According to rev-vdW-DF2, the sublimation Mn2(C4H14NSi2)4(s) → Mn2(C4H14NSi2)4(g) (C4H14NSi2 has SMILES C[SiH](C)[N-][SiH](C)C) (molecular crystal, space group P-1, 1 formula unit per primitive cell) (remark: this method missed its lab check on differences between like compounds; the crystal's bond lengths may be wrong, to judge by measurements; this functional's sublimation energies depend on the pseudopotentials) has a Δ_subH at 298 K of 165.5 kJ/mol.

According to rev-vdW-DF2, solid Pb(C9H10NS2)2 (C9H10NS2 has SMILES CN(Cc1ccccc1)C(=S)[S-]) (molecular crystal, sp. gr. P2/c, Z(primitive) = 2) (remark: this method missed its lab check on differences between like compounds; this functional's sublimation energies depend on the pseudopotentials) has a Δ_subH at 298 K of 203.2 kJ/mol.

At the r2SCAN+rVV10//rev-vdW-DF2 level, the sublimation Sn3(Me)6S3(s) → Sn3(Me)6S3(g) (molecular crystal, sp. gr. P21/c, Z(primitive) = 8) (remark: the same calculation in rev-vdW-DF2 missed its lab check on differences between like compounds) shows a Δ_subH at 298 K of 114.4 kJ/mol.